Calculated properties

Task: estimate the revTPSS result for monoclinic ordered W0.5Mo0.5Te0.75S0.25Se [Pm] (remark: doubtful: it includes the strain energy of another functional's geometry).
Answer: energy of mixing from WMoS2Se2 and WMoTe2Se2 in the Pm structure 10.81 meV/atom